DFT results

AsNbO$_{4}$ (space group P$\bar{1}$), neutral niobium-on-arsenic antisite, supercell size: 36 atoms, reference: pure elements
functional: SOGGA
remark: doubtful: it includes the strain energy of another functional's geometry
defect formation enthalpy ΔH$_{f}$: -0.6 eV

HfMn$_{4}$Ga (space group F$\bar{4}$3m), neutral carbon in an interstitial position, supercell size: 24 atoms, reference: pure elements
functional: r2SCAN+rVV10
remark: doubtful
defect formation enthalpy ΔH$_{f}$: -0.3 eV

Ta$_{5}$NbN$_{3}$ (space group R3), neutral niobium vacancy, supercell size: 36 atoms, reference: pure elements
functional: r2SCAN+SOC
remark: doubtful: it includes the strain energy of another functional's geometry
defect formation enthalpy ΔH$_{f}$: 2.1 eV

K$_{2}$CuP (space group Cmcm), neutral phosphorus vacancy, supercell size: 32 atoms, reference: pure elements
functional: r2SCAN
defect formation enthalpy ΔH$_{f}$: 4.0 eV

MgIn2Se4 (space group Fd-3m), neutral Mg vacancy, 28-atom cell, from the pure elements
functional: r2SCAN+rVV10
defect formation enthalpy ΔH$_{f}$: 4.8 eV

parkerite-type Ni$_{3}$Bi$_{2}$Se$_{2}$, neutral bismuth vacancy (site 1 of 2), supercell size: 28 atoms, reference: pure elements
functional: HSE06
remark: doubtful: it includes the strain energy of another functional's geometry
defect formation enthalpy ΔH$_{f}$: 1.1 eV

LiF2H (space group P63/mmc), neutral H interstitial, 32-atom cell, from the pure elements
functional: HSE06
remark: doubtful: it includes the strain energy of another functional's geometry
defect formation enthalpy ΔH$_{f}$: 3.2 eV

La$_{2}$Ir$_{4}$GaAs$_{3}$ (space group P$\bar{4}$m2), neutral lanthanum vacancy, supercell size: 30 atoms, reference: pure elements
functional: r2SCAN
defect formation enthalpy ΔH$_{f}$: 4.4 eV